Calculated properties

Formula  Space group  System  Theory  Result
scheelite-type MoSrO4  -  substitutional Ce impurity at the Sr site (Ce_Sr), 1/4 substitution  DFT (PBEsol)  unit-cell parameter a 5.353 Å; c 11.72 Å; average bond length at the dopant site (8 nearest neighbors) 2.456 Å; ΔV_atom/V_atom -2.579 %
AsOF  #9  substitutional P impurity at the As site (P_As), 1/12 substitution  r2SCAN+rVV10  unit-cell parameter a 4.558 Å; cell parameter along the b axis 9.163 Å; c 4.556 Å; average bond length at the dopant site (3 nearest neighbors) 1.624 Å; ΔV_atom/V_atom -0.199 %